We ran r2SCAN+rVV10//rev-vdW-DF2 on the reaction ZrI4* + AlCl2* → AlCl2I* + ZrI3* on Al-terminated D023-ZrAl3(110) (remark: this method puts whole depositions too far uphill) and found that its reaction energy for separately adsorbed reactants and products is 0.18 eV.

We ran DD-PBE0 on HSE06 geometries on a substitutional Au atom complexed with a Mn interstitial defect in diamond cubic Si (charge 0, spin 2, about Cs symmetry, nucleus: Si with 4 Si at 2.33 to 2.36 Å, 4.83 Å from the atom with the most spin, mean of 2 alike) (remark: sensitive to the k-mesh) and found that its spin-up minus spin-down electron count in the atom's Voronoi cell is 0.023 electrons.